Compound  Case  Functional  Remark  Result
clean (-111)-oriented monoclinic ZrO2 surface  surface Zr atom (bonded to 6 O, and to O of the adsorbate; 0.8 Å below the adsorbate-free surface's top heavy atom; one of 2 alike) beside intact adsorbed HCOOH, coverage 0.75 per nm²  r2SCAN ΔSCF on r2SCAN+rVV10 geometries  its lab check passed, but had no case like this; at best metastable, as a reacted form is lower; less sure for a transition metal in a compound  Zr 3d5/2 CLS relative to the substrate component -0.08 eV; initial-state contribution to the Zr 3d5/2 core-level shift relative to the substrate peak -0.26 eV; relaxation contribution to the Zr 3d5/2 chemical shift with respect to the substrate peak 0.18 eV
α-cristobalite SiO2(101) with 4.9 single silanols per nm²  Zr atom (in C6H18N3Zr; bonded to 3 N, and to 2 O of the surface) of the adsorbed product of the step O-H* + Zr(NMe2)4 → O-Zr(NMe2)3* + HNMe2, coverage 0.61 per nm²  PBEsol ΔSCF on r2SCAN+rVV10 geometries  not checked against measurements; the product may have lower forms; less sure for a transition metal in a compound  core-level Zr 3d5/2 binding-energy shift (relative to Zr bonded to 4 N in gaseous Zr(NMe2)4) 0.92 eV
hydroxylated α-Al2O3(0001) termination with 15.3 μ-OH/nm²  Zr atom (bonded to 4 I, and to 3 O of the surface) of intact adsorbed ZrI4, coverage 0.73 per nm²  PBEsol ΔSCF on r2SCAN+rVV10 geometries  not checked against measurements; less sure for a transition metal in a compound  Zr 3d5/2 core-level shift with respect to Zr bound to 4 I atoms in gaseous ZrI4 -1.98 eV